Simulation summary

r²SCAN run on tetragonal Ca2YSnO (space group #123) (remark: metallic, and in good metals electrons carry most of the heat) finished: Pugh's ratio B/G = 1.42, v_l = 5.43 km s⁻¹, transverse elastic wave velocity v_t = 3.27 km s⁻¹, mean sound speed = 3.62 km s⁻¹, Debye temperature θ_D = 385 K, theoretical minimum κ_L = 0.85 W/m·K
r²SCAN run on hexagonal KSrBe2(BO3)2F (space group #176) finished: Pugh's ratio B/G = 2.24, v_l = 7.26 km s⁻¹, transverse elastic wave velocity v_t = 3.84 km s⁻¹, mean sound speed = 4.29 km s⁻¹, Debye temperature θ_D = 567 K, theoretical minimum κ_L = 1.6 W/m·K
r²SCAN run on hexagonal YbCdGe (space group #189) (remark: metallic, and in good metals electrons carry most of the heat) finished: Pugh's ratio B/G = 1.55, v_l = 3.62 km s⁻¹, transverse elastic wave velocity v_t = 2.13 km s⁻¹, mean sound speed = 2.36 km s⁻¹, Debye temperature θ_D = 250 K, theoretical minimum κ_L = 0.55 W/m·K
r²SCAN+rVV10 run on monoclinic CrV2Te6 (space group #12) (remark: metallic, and in good metals electrons carry most of the heat) finished: Pugh's ratio B/G = 2.41, v_l = 2.91 km s⁻¹, transverse elastic wave velocity v_t = 1.50 km s⁻¹, mean sound speed = 1.68 km s⁻¹, Debye temperature θ_D = 168 K, theoretical minimum κ_L = 0.37 W/m·K
r²SCAN+U run on monoclinic CoNb2(P2O7)3 (space group #14) finished: Pugh's ratio B/G = 0.85, v_l = 5.53 km s⁻¹, transverse elastic wave velocity v_t = 3.75 km s⁻¹, mean sound speed = 4.09 km s⁻¹, Debye temperature θ_D = 514 K, theoretical minimum κ_L = 1.3 W/m·K
r²SCAN run on orthorhombic Ba2NbO3N (space group #71) finished: Pugh's ratio B/G = 1.95, v_l = 5.67 km s⁻¹, transverse elastic wave velocity v_t = 3.13 km s⁻¹, mean sound speed = 3.48 km s⁻¹, Debye temperature θ_D = 410 K, theoretical minimum κ_L = 1.0 W/m·K
r²SCAN run on tetragonal ScZrRuGa (space group #99) (remark: metallic, and in good metals electrons carry most of the heat) finished: Pugh's ratio B/G = 2.02, v_l = 5.45 km s⁻¹, transverse elastic wave velocity v_t = 2.97 km s⁻¹, mean sound speed = 3.32 km s⁻¹, Debye temperature θ_D = 378 K, theoretical minimum κ_L = 0.93 W/m·K
r²SCAN run on cubic Cu3(AsF6)F6 (space group #229) (remark: metallic, and in good metals electrons carry most of the heat) finished: Pugh's ratio B/G = 2.68, v_l = 6.03 km s⁻¹, transverse elastic wave velocity v_t = 3.01 km s⁻¹, mean sound speed = 3.37 km s⁻¹, Debye temperature θ_D = 420 K, theoretical minimum κ_L = 1.2 W/m·K